When B1 Co1 Sr1 (No. 129) is calculated with PBEsol with the coupling to phonons, the Sommerfeld coefficient is 1.73 mJ/(mol K²). We ran r2SCAN, of the electrons alone on Cs2SrCl4 (I-42d) and found that its birefringence Δn is 0.020 and its refraction index is 1.654. When C15 NaPt2 is calculated with r2SCAN, for the best-conducting or the mean polarisation (remark: above a zero of ε1 at 1.29 eV that is too damped to count), the energy ħω_pl of the lowest plasma resonance (highest-conductivity or mean polarisation) is 21.10 eV. When As2 Cu1 Li2 Sm1 (No. 186) is calculated with DFT (r2SCAN), the E_form is -1.0 eV atom⁻¹. When F6 Hg3 Sn1 (No. 2) is calculated with r2SCAN+rVV10, the computed Kane parameter Ep for the transition across the lowest direct bandgap is 2.18 eV. We ran r2SCAN+rVV10 on Cd5 Cl2 Te4 (No. 137) and found that its E_form is -0.7 eV atom⁻¹. When InAlTeO6 (P312) is calculated with DFT (r2SCAN), the atomic volume is 11 Å^3/atom. When MgNiSn (F-43m) is calculated with DFT (r2SCAN), the net magnetization is 0.0 Bohr magnetons per atom. We ran r2SCAN+rVV10 on lead(II) selenite (PbSeO3) (No. 11) and found that its εs is 29. We ran hybrid DFT (HSE06) on lithium aluminum ditelluride (LiAlTe2) (No. 156) and found that its computed minimum vertical gap between the valence and conduction bands is 1.05 eV. We ran r2SCAN with independent particles and HSE06's gap on cadmium pertechnetate (CdTc2O8) (No. 164) and found that its ε∞ (IPA) is 3.78, its Abbe value is 21.0, its spread in the absorption edge across light polarizations is 0.03 eV, its theoretical maximum solar cell efficiency for a film 500 nm thick is 0.0 % and its α(589 nm) is 0.00 per μm. We ran PBE0 with 13% exact exchange on Hg1 Li2 Sn1 Te4 (No. 82) (share: 13) and found that its PBE0 band gap with 13% exact exchange is 1.71 eV.